Relaxed structures from a DFT study of the aqueous cleavage of the Si-H bond of Si(OH)3-H by water (helped by H3PO4); 3 further explicit waters

They can include metastable forms and fragments. Learned potentials proposed many of the starting structures.

The reactants' complex (15 H, 11 O, 1 P and 1 Si atoms, singlet), relaxed in B3LYP-D4 in a continuum of water:
28
pbc="F F F"
O -0.373 3.013 0.45
Si -1.139 2.716 1.857
O -2.505 1.863 1.426
O -0.269 1.878 2.955
H -1.481 3.999 2.485
O 2.803 -1.908 -1.345
O -2.637 0.486 -0.873
P -1.24 -0.205 -1.172
O -0.128 0.82 -1.068
O -0.977 -1.196 0.081
O -1.365 -0.981 -2.439
O 0.783 -0.488 2.094
O 2.105 0.168 -0.073
O 0.862 -2.388 -3.148
H -0.26 2.247 -0.175
H -3.018 1.421 2.122
H 0.123 1.003 2.702
H 3.621 -1.777 -1.85
H 2.094 -2.1 -2.022
H -2.649 1.016 -0.027
H 1.228 0.462 -0.538
H -1.564 -1.971 0.113
H 1.049 -1.171 2.73
H 0.076 -0.884 1.535
H 1.791 -0.119 0.839
H 2.427 -0.682 -0.582
H 0.034 -1.899 -2.907
H 0.608 -3.323 -3.17

The products' complex (15 H, 11 O, 1 P and 1 Si atoms, singlet), relaxed in B3LYP-D4 in a continuum of water:
28
pbc="F F F"
O 2.084 -1.212 0.08
Si 0.669 -1.81 -0.442
O -0.479 -1.621 0.707
O 1.01 -3.371 -0.774
H 1.037 -1.57 -4.523
O -0.225 1.641 -1.077
O -0.288 0.002 2.738
P -0.743 1.497 2.541
O 0.567 2.358 2.382
O -1.537 1.571 1.176
O -1.557 1.984 3.672
O 0.064 -1.014 -1.756
O 2.06 1.509 0.388
O -2.905 -0.756 0.219
H 2.151 -0.237 0.229
H -1.43 -1.415 0.458
H 0.299 -3.955 -1.076
H -0.555 2.257 -1.749
H 1.393 1.726 -0.308
H -0.314 -0.614 1.941
H 1.213 2.048 1.673
H -1.012 1.612 0.308
H -0.222 0.744 -1.487
H 0.496 -1.138 -2.618
H 2.864 2.004 0.167
H 1.66 -1.209 -4.271
H -2.7 0.111 0.624
H -3.598 -1.142 0.777

The reactants' complex (15 H, 11 O, 1 P and 1 Si atoms, singlet), relaxed in B3LYP-D4 in a continuum of water:
28
pbc="F F F"
O -1.7 0.105 -2.282
Si -0.232 -0.525 -2.617
O 0.955 0.347 -1.859
O -0.033 -2.083 -2.168
H -0.103 -0.475 -4.082
O -1.77 -1.396 1.91
O 2.761 -2.062 1.983
P 1.655 -1.496 1.004
O 1.022 -2.616 0.264
O 2.426 -0.466 0.11
O 0.644 -0.664 1.866
O -0.229 1.957 1.279
O -2.416 0.668 0.266
O 0.539 2.853 -1.182
H -1.971 0.305 -1.347
H 0.809 1.327 -1.682
H 0.325 -2.306 -1.27
H -0.333 -1.031 1.909
H -1.896 -2.255 1.475
H 3.179 -1.415 2.579
H -1.723 1.264 0.646
H 1.883 -0.124 -0.68
H -0.282 2.506 2.076
H 0.232 1.134 1.548
H -3.258 1.139 0.356
H -2.153 -0.723 1.291
H 0.314 2.657 -0.24
H 1.356 3.373 -1.15

An intermediate (15 H, 11 O, 1 P and 1 Si atoms, singlet), relaxed in B3LYP-D4 in a continuum of water:
28
pbc="F F F"
O 2.426 0.203 1.257
Si 0.434 0.554 1.716
O 0.434 1.249 0.205
O 0.304 -1.128 1.669
H 1.06 1.162 2.897
O -1.204 0.918 2.083
O 0.462 -2.411 -0.631
P -0.149 -1.669 -1.881
O -1.685 -1.466 -1.637
O 0.101 -2.431 -3.12
O 0.528 -0.24 -1.941
O -2.79 0.147 0.067
O -1.715 2.604 -0.673
O 3.27 -0.459 -1.177
H 2.725 -0.058 0.335
H -0.352 1.812 -0.041
H -0.55 -1.449 2.002
H -1.457 0.882 3.017
H -1.612 2.756 -1.625
H 0.428 -1.929 0.252
H -2.033 -0.841 -0.915
H 0.483 0.334 -1.106
H -3.685 -0.14 0.303
H -2.32 0.354 0.92
H -2.314 1.83 -0.598
H 2.459 -0.365 -1.715
H 2.863 -0.412 1.868
H 3.891 0.195 -1.533
